At the HSE06 level, an adatom of N on free-standing monolayer h-BN shows a preferred charge state when the Fermi level lies at the middle of the band gap of -1 e, a stable charge state, max. of 1 e and a minimum stable charge state of -1 e.

At the rev-vdW-DF2 level, Sc on Mo's site in free-standing monolayer 2H-MoSe2 shows a preferred charge state when the Fermi level lies at the middle of the band gap of -1 e.

At the dielectric-dependent range-separated hybrid r2SCAN level, free-standing InSe monolayer with an Sb adatom shows a preferred charge state when the Fermi level lies at the middle of the band gap of 1 e, a stable charge state, max. of 1 e and a minimum stable charge state of -1 e.

According to HSE06, Sb_Se in free-standing monolayer 2H-WSe<sub>2</sub> has a preferred charge state when the Fermi level lies at the middle of the band gap of -1 e, a stable charge state, max. of 0.00 e and a minimum stable charge state of -1 e.

According to rev-vdW-DF2, O2 on Se's site in free-standing monolayer PdSe2 (pentagonal) has a preferred charge state when the Fermi level lies at the middle of the band gap of 0.00 e.

According to r2SCAN+rVV10, Sb substituting for Sn in free-standing monolayer SnO (remark: a further charge may be stable) has a preferred charge state when the Fermi level lies at the middle of the band gap of 1 e.

According to r2SCAN+rVV10, an adatom of Cl on free-standing monolayer 2H-MoTe2 has a preferred charge state when the Fermi level lies at the middle of the band gap of -1 e.

According to r2SCAN+rVV10, an adatom of Mo on free-standing monolayer 2H-MoS2 has a preferred charge state when the Fermi level lies at the middle of the band gap of 1 e.

According to dielectric-dependent range-separated hybrid r2SCAN, the V_S–V_S vacancy pair (adjacent sites, same plane) in free-standing puckered ML GeS (remark: a further charge may be stable; a charge is only barely stable) has a preferred charge state when the Fermi level lies at the middle of the band gap of 0.00 e, a stable charge state, max. of 2 e and a minimum stable charge state of -1 e.

According to r2SCAN+rVV10, Si substituting for Ga in free-standing monolayer GaS has a preferred charge state when the Fermi level lies at the middle of the band gap of 1 e.

According to rev-vdW-DF2, Ni_Hf defect in a free-standing 1T-HfS<sub>2</sub> monolayer has a preferred charge state when the Fermi level lies at the middle of the band gap of 0.00 e.

According to dielectric-dependent range-separated hybrid r2SCAN, In_W in free-standing monolayer 2H-WS<sub>2</sub> has a preferred charge state when the Fermi level lies at the middle of the band gap of 0.00 e, a stable charge state, max. of 1 e and a minimum stable charge state of -2 e.

At the rev-vdW-DF2 level, a neighbouring pair of S vacancies in one S sublayer of free-standing monolayer 1T-PtS<sub>2</sub> shows a preferred charge state when the Fermi level lies at the middle of the band gap of 0.00 e.

According to rev-vdW-DF2, substitutional Sb on the Sn site in a freestanding puckered SnS monolayer has a preferred charge state when the Fermi level lies at the middle of the band gap of 1 e.

According to dielectric-dependent range-separated hybrid r2SCAN, the Se-vacancy defect in suspended monolayer GeSe with the puckered, black-phosphorus-like structure has a preferred charge state when the Fermi level lies at the middle of the band gap of 0.00 e, a stable charge state, max. of 1 e and a minimum stable charge state of -2 e.

At the dielectric-dependent range-separated hybrid r2SCAN level, an adatom of Sn on free-standing monolayer SnSe (puckered) shows a preferred charge state when the Fermi level lies at the middle of the band gap of 0.00 e, a stable charge state, max. of 2 e and a minimum stable charge state of -2 e.

According to dielectric-dependent range-separated hybrid r2SCAN, potassium adatom on free-standing single-layer 1T-ZrS<sub>2</sub> has a preferred charge state when the Fermi level lies at the middle of the band gap of 1 e, a stable charge state, max. of 1 e and a minimum stable charge state of 0.00 e.

At the r2SCAN+rVV10 level, a vacancy on an outer site of N in free-standing monolayer MoSi2N4 shows a preferred charge state when the Fermi level lies at the middle of the band gap of 0.00 e.

At the rev-vdW-DF2 level, C-for-P substitution in suspended monolayer black phosphorus shows a preferred charge state when the Fermi level lies at the middle of the band gap of 0.00 e.

At the rev-vdW-DF2 level, C on Sb's site in free-standing monolayer antimonene (buckled honeycomb) shows a preferred charge state when the Fermi level lies at the middle of the band gap of 0.00 e.

At the dielectric-dependent range-separated hybrid r2SCAN level, substitutional S on the Se site of freestanding single-layer Janus WSSe (2H phase) shows a preferred charge state when the Fermi level lies at the middle of the band gap of 0.00 e and a single stable charge state of 0.00 e.

At the HSE06 level, Be on Sn's site in free-standing monolayer 1T-SnS2 (remark: a charge is only barely stable) shows a preferred charge state when the Fermi level lies at the middle of the band gap of 0.00 e, a stable charge state, max. of 2 e and a minimum stable charge state of -2 e.

At the HSE06 level, N substituting for an inner S atom in freestanding single-layer TiS<sub>3</sub> shows a preferred charge state when the Fermi level lies at the middle of the band gap of 0.00 e, a stable charge state, max. of 1 e and a minimum stable charge state of -1 e.

According to r2SCAN+rVV10, a vacancy on an inner site of N in free-standing monolayer WSi2N4 has a preferred charge state when the Fermi level lies at the middle of the band gap of 0.00 e.

According to dielectric-dependent range-separated hybrid r2SCAN, zirconium vacancy in free-standing single-layer 1T-ZrSe<sub>2</sub> has a preferred charge state when the Fermi level lies at the middle of the band gap of 0.00 e, a stable charge state, max. of 2 e and a minimum stable charge state of -2 e.

According to r2SCAN+rVV10, a vacancy of Se in free-standing monolayer MoSSe (Janus 2H) has a preferred charge state when the Fermi level lies at the middle of the band gap of 0.00 e.

At the dielectric-dependent range-separated hybrid r2SCAN level, platinum adatom on free-standing single-layer 1T-PtSe<sub>2</sub> shows a preferred charge state when the Fermi level lies at the middle of the band gap of 0.00 e, a stable charge state, max. of 1 e and a minimum stable charge state of -1 e.